Calculated properties

orthorhombic LaScO3 (Pnma), wavelength: 589 by HSE06 with independent particles → α_HSE06(589 nm) 0 per μm, ε∞ (HSE06-IPA) 4.05, constringence from HSE06 hybrid-functional bands 42.8
cubic perovskite potassium metatantalate, wavelength: 589 by HSE06 with independent particles → α_HSE06(589 nm) 0 per μm, ε∞ (HSE06-IPA) 4.21, constringence from HSE06 hybrid-functional bands 23.7; vs experimental value: electronic permittivity = 4.592
NiPdF6 (R-3), wavelength: 589 by HSE06 with independent particles → α_HSE06(589 nm) 0 per μm, ε∞ (HSE06-IPA) 3.46, constringence from HSE06 hybrid-functional bands 12.3
CuPN2 (No. 122), wavelength: 589 by HSE06 with independent particles → α_HSE06(589 nm) 0 per μm, ε∞ (HSE06-IPA) 5.02, constringence from HSE06 hybrid-functional bands 30.4
Mg2CdWO6 (R3), wavelength: 589 by HSE06 with independent particles → α_HSE06(589 nm) 0 per μm, ε∞ (HSE06-IPA) 4.04, constringence from HSE06 hybrid-functional bands 26.0
indium pyrosilicate (In2Si2O7) (No. 12), wavelength: 589 by HSE06 with independent particles → α_HSE06(589 nm) 0 per μm, ε∞ (HSE06-IPA) 2.95, constringence from HSE06 hybrid-functional bands 56.4